Within r²SCAN, CsZnI3 (C2/m) is found to have a hole mass (harmonic mean over directions) of 0.948 m_e.